When ordered Si0.4375Ge0.5625 (#156) (+2.4% axial strain in the [0001] direction) is calculated with DFT-HSE06, the average volume per atom is 22.0 Å3/atom.
When L21 TiCu2Al is calculated with mBEEF, the enthalpy of formation is -0.38 eV/atom.
When SrBi2O4 (C2/m) (+2% uniaxial strain along [001], other dimensions held) is calculated with PET-MAD-S 1.6+D3(BJ) (machine-learned potential), the lowest zone-centre optic mode frequency (negative when imaginary) is 35.74 cm⁻¹.
We ran DFT (LDA) on GeSi2 (#119) ((001)-plane biaxial strain: -3%, cell clamped out of plane) and found that its strain energy is 25.53 meV atom⁻¹ and its average in-plane normal stress (+ tensile, − compressive) is -7.039 GPa.
We ran r2SCAN+rVV10 on AlBN2 (#6) (+3.6% (100) biaxial strain) and found that its average volume per atom is 9.9 Å3/atom.
When Cs5CuSbAs (#160) is calculated with rev-vdW-DF2, the enthalpy of formation is -0.37 eV/atom.
When LaMg6Al2 (#123) is calculated with AM05, the electronic DOS in a window of about ±0.2 eV centered on the Fermi energy is 0.399 states/eV per atom.
When GaHBr (#71) is calculated with DFT-PBEsol (remark: doubtful), the lowest zone-centre optic mode frequency (negative when imaginary) is -113.7 cm⁻¹.
We ran PET-OMAD-S (machine-learned potential) on ordered TaW0.5Mo0.5C2 (#156) and found that its enthalpy of formation is -0.22 eV/atom.
We ran DFT-PBEsol on Cu4GaAl3 (P4/mmm) and found that its average volume per atom is 13.1 Å3/atom.
When YSc5AlN7 (#160) (-3% axial strain in the [1-100] direction) is calculated with DFT-r2SCAN, the strain energy is 12.06 meV atom⁻¹ and the uniaxial stress (+ tensile, − compressive) is -11.51 GPa.
When Gd3Sc3TeO12 (#146) is calculated with SOGGA11 (remark: doubtful: it relaxed to a cell whose proportions differ from the given one's by over 8%), the enthalpy of formation is -2.65 eV/atom.
We ran DFT (LDA) on AuSn2In (#123) and found that its electronic DOS in a window of about ±0.2 eV centered on the Fermi energy is 0.400 states/eV per atom.
When CaZn3O4 (#115) is calculated with DFT-r2SCAN, the m_e* is 0.27 m_0.
We ran DFT-PBEsol on Ti3AlB4 (#47) (remark: without LO-TO splitting) and found that its ω_max(Γ) is 870 cm⁻¹.
We ran DFT-PBEsol on Zr4HfRu (#123) and found that its average volume per atom is 20.3 Å3/atom.
We ran r2SCAN+SOC on Y3N2 (R-3m) and found that its electronic DOS in a window of about ±0.2 eV centered on the Fermi energy is 0.581 states/eV per atom.
When ordered HgS0.2Se0.6Te0.2 (#44) is calculated with PET-OMat-S (machine-learned potential), the average volume per atom is 31.2 Å3/atom.
When WReS3Te (#156) (applied [0001]–[1-100] shear of +2.25%) is calculated with optB86b-vdW, the electronic DOS in a window of about ±0.2 eV centered on the Fermi energy is 0.360 states/eV per atom, the strain energy is 0.410 meV atom⁻¹ and the shearing stress is 0.292 GPa.
When ordered VS0.5SeTe0.5 (#156) is calculated with HSE06+D3(BJ), the electronic DOS in a window of about ±0.2 eV centered on the Fermi energy is 0.153 states/eV per atom, the electron spin polarization in an energy window around E_F is 27.26 % and the largest atomic spin magnetic moment is 1.663 μ_B.
We ran DFT-PBEsol on WHfTiO6 (P312) and found that its net magnetization is 0.19 μB/atom.
When Y3GaAlN5 (R3m) (on the lattice of In3GaAlN5) is calculated with DFT-r2SCAN, the lowest zone-centre optic mode frequency (negative when imaginary) is -56.28 cm⁻¹.
When Sr2CaSnTe2Se2 (#10) (applied [001]–[010] shear of +3.6%) is calculated with DFT-r2SCAN, the lowest zone-centre optic mode frequency (negative when imaginary) is -45.07 cm⁻¹, the average ε_∞ is 6.899 and the mean long-wavelength refractive index is 2.627.
We ran DFT-r2SCAN on Ga3AlP2Sb2 (R3m) (+1.2% uniaxial strain along [11-20]) and found that its lattice parameter a is 4.109 Å, its length of lattice vector c is 40.23 Å, its crystal density is 4.550 g/cc, its average nearest-neighbour interatomic distance is 2.460 Å, its shortest center-to-vertex distance in the Ga coordination polyhedron is 2.368 Å and its maximum first-shell bond length around gallium is 2.655 Å.